Relaxed structures from a DFT study of the etch step HCl(g) → Cl (on 2 Zn) + H (on 1 O) (HCl splitting its H-Cl bond, starting over Ga and O) on bare amorphous InGaZnO4

They can include metastable forms and reference structures, such as a clean host or a free molecule. Learned potentials proposed many of the starting structures, and made any amorphous part.

A slab (ClGa12H7In12O51Zn12), relaxed in r2SCAN+rVV10 with the first 49 atoms held:
95
Lattice="10.829 0 0 0.3179 10.7511 0 0 0 27.5" pbc="T T F"
H 6.159 1.301 6.038
H 9.985 6.903 6
O 6.706 1.677 6.732
H 1.831 8.44 6.737
O 10.09 6.826 6.95
O 8.868 9.608 7.05
H 6.772 5.285 7.134
O 2.513 8.651 7.381
H 3.297 10.146 7.561
Zn 3.717 7.121 7.902
Zn 6.086 3.032 8.03
O 6.423 4.947 7.963
O 2.601 5.678 8.016
In 7.698 0.346 8.124
Zn 0.766 6.134 8.088
Ga 9.493 8.29 8.071
O 3.888 10.652 8.162
O 5.386 7.717 8.442
O 4.489 2.702 9.114
O 0.259 7.92 9.051
O 1.716 3.176 9.243
Zn 1.709 9.127 9.236
Ga 4.83 9.322 9.173
O 7.258 2.042 9.269
In 2.622 1.39 9.402
H 9.552 5.044 9.396
O 10.501 5.272 9.447
O 6.345 10.305 9.376
O 8.415 7.617 9.45
In 3.377 4.463 9.578
In 6.727 6.307 9.645
O 9.246 10.389 9.787
O 0.994 0.127 9.881
O 3.435 8.629 10.243
In 5.629 1.426 10.6
O 8.09 4.944 10.619
O 4.987 5.459 10.582
Ga 10.218 0.599 10.681
O 9.913 2.411 10.734
Zn 8.079 2.971 10.749
In 10.23 7.105 10.838
In 7.68 9.351 10.783
In 0.573 3.853 10.89
O 3.678 0.929 11.12
O 2.184 5.177 11.183
Zn 4.381 7.154 11.381
O 6.287 7.765 11.385
O 6.467 2.804 11.964
Zn 2.419 8.977 11.968
O 0.57 8.475 11.917
O 6.601 0.098 11.966
O 10.421 5.549 12.2
Zn 5.716 4.576 12.297
O 1.524 2.49 12.403
Ga 8.69 5.011 12.434
O 8.755 8.318 12.384
O 10.005 0.331 12.538
Ga 2.921 1.27 12.796
O 3.188 7.304 12.896
Ga 10.231 9.304 13.06
In 2.386 5.361 13.223
O 7.167 5.715 13.176
Ga 7.078 7.564 13.188
O 8.999 3.387 13.25
O 2.81 10.278 13.282
In 6.398 1.256 13.602
In 10.698 2.096 13.634
O 4.292 4.599 13.612
O 4.347 1.709 13.882
O 5.679 8.576 14.013
Zn 3.819 8.495 14.331
O 1.22 4.623 14.759
O 6.537 2.931 14.91
Ga 4.7 3.304 14.861
O 10.645 9.553 14.86
O 1.396 1.505 15.016
Ga 8.285 3.354 15.008
O 7.924 7.826 15.014
Zn 1.879 10.423 15.038
O 7.496 10.714 15.075
Zn 9.025 0.121 15.374
O 9.423 1.943 15.365
Ga 6.675 9.14 15.464
O 8.929 4.905 15.694
O 2.474 8.736 15.655
Zn 0.809 8.021 15.813
Ga 10.776 5.01 16.108
In 1.978 3.055 16.271
Ga 8.543 6.655 16.273
O 3.921 3.335 16.448
O 10.439 6.81 16.4
O 0.507 3.863 17.347
Cl 5.555 9.123 17.288
O 7.775 6.682 17.867
H 7.001 7.251 17.933
